First-principles data

Ni₂Si (dinickel silicide) [P4/nmm], (1 0 0) face, 8.5 Å thick; MS1; density of states within about 0.2 eV of the Fermi energy: 0.346 states/eV per atom
TiTa₂Nb₅ intermetallic [I4/mmm]; r2SCAN; density of states within about 0.4 eV of the Fermi energy: 1.466 states/eV per atom